We ran DFT (r2SCAN) on a (11-20)-oriented film of Ge3C (slab thickness ca. 7 Å, Miller indices {110} referred to the underlying cubic lattice) and found that its N(E) within ~0.2 eV of EF is 0.372 states/eV per atom.

We ran DFT-PBEsol on YNbN2O [Ima2] and found that its formation enthalpy is -1.96 eV atom⁻¹.